Calculated properties

We ran DD-PBE0 on HSE06 geometries on Zr substituting for Hf neighboring Si substituting for Hf (Zr_Hf–Si_Hf) in monoclinic hafnium dioxide (charge +1, spin 1/2, about C1 symmetry, nucleus: Hf with 7 O at 2.02 to 2.39 Å, 2.07 Å from the atom with the most spin) (remark: the isotropic part lacks core polarization) and found that its isotropic ¹⁷⁷Hf hyperfine coupling a is -22.0 MHz and its axial ¹⁷⁷Hf hyperfine coupling b (A∥ = a + 2b) is -0.94 MHz.
We ran DFT (r2SCAN) on bulk BAs (F-43m) in which Sn substitutes for 3.12% of the B (N_Sn = 1.1×10²¹ cm⁻³) (neutral dopants on a regular lattice, r2SCAN cell of the dopant-free crystal, SOC off) (remark: the same calculation in HSE06 missed its lab check) and found that its computed change in the band gap on doping (between the host-like band edges) is -0.111 eV.
When diffusion of the O vacancy along the Σ3 (112)[1-10] symmetric tilt grain boundary in rock-salt MgO (charge 0) is calculated with DFT (PBEsol) (remark: the same calculation in r2SCAN missed its lab check; not relaxed in its magnetic state), the migration barrier in the easiest direction minus the bulk's is -1.85 eV and the migration barrier in the easiest direction minus the bulk's, plus the segregation energy is -2.63 eV.
We ran r²SCAN on HSE06 geometries on Hg substituting for In (Hg_In) in cubic indium sesquioxide (charge 0, spin 1/2, on the In site with 6 O at a mean 2.19 Å, about C2 symmetry, nucleus: In with 6 O at 2.11 to 2.22 Å, 4.17 Å from the atom with the most spin, mean of 2 alike) and found that its quadrupole coupling eQVzz/h of ¹¹⁵In is 148 MHz and its net spin on the atom (in its Voronoi cell) is -0.001 electrons.
When an N atom (in C6H18N3V; bonded to 2 C and V; one of 3 alike) of the adsorbed product of the step O-H* + V(NMe2)4 → O-V(NMe2)3* + HNMe2 on α-cristobalite SiO₂(101) slab with single (Q3) silanols at a coverage of 4.9 nm⁻² (adsorbed at an areal density of 0.61/nm²) is calculated with PBEsol ΔSCF on r²SCAN+rVV10 geometries (remark: its lab check passed, but had no case like this; the product may have lower forms), the core-level N 1s binding energy (from the vacuum level of the adsorbate-free surface, calibrated to one measured line) is 403.69 eV.
When the etch step (*Ge)(*Si)(*SiF)SiF + F(g) → (*Ge)(*SiF)SiF2 + *Si• (F• breaking the Si-Si back bond; Ge in place of one of the site's Si neighbours) on (2×1)-reconstructed Si(100) surface with each dimer atom capped by a single F (1.18 nm² surface cell) is calculated with r²SCAN+rVV10, the zero-point correction to the reaction energy (from the separated reactants to the product) is 0.06 eV.
We ran r²SCAN on HSE06 geometries on N substituting for O neighboring N substituting for O (N_O–N_O) in hafnium zirconate (Pc, No. 7) (polar orthorhombic phase, Hf and Zr in alternate (001) planes, charge +3, spin 1/2, on the O site with 2 Hf and 1 Zr at a mean 2.11 Å and the O site with 2 Hf and 2 Zr at a mean 2.19 Å, about C1 symmetry, nucleus: O with 1 Hf at 2.01 Å and 2 Zr at 2.05 to 2.13 Å, 2.89 Å from the atom with the most spin) and found that its net spin on the atom (in its Voronoi cell) is 0.016 electrons.
When a Si-on-C antisite defect neighboring O substituting for C (Si_C–O_C) in 4H-carborundum (4H polytype, charge +1, spin 1/2, on the hexagonal site of C and the quasi-cubic site of C, about Cs symmetry, nucleus: Si with 4 C at 1.86 to 1.90 Å, 3.1 Å from the atom with the most spin, mean of 2 alike) is calculated with hybrid DFT (HSE06) (remark: this charge is never the stable one), the net spin on the atom (in its Voronoi cell) is 0.008 electrons, the net s spin on the atom (in its PAW sphere) is 0.002 electrons and the net p spin on the atom (in its PAW sphere) is 0.002 electrons.